When NiAl12(105) (space group I4/mmm) (spin polarization neglected) is calculated with r2SCAN meta-GGA, the surface energy per unit area is 1.2 J/m^2.
We ran r2SCAN meta-GGA on the (111) surface of LuGe2 (space group Cmcm) (another cut) and found that its surface energy per unit area is 1.1 J/m^2.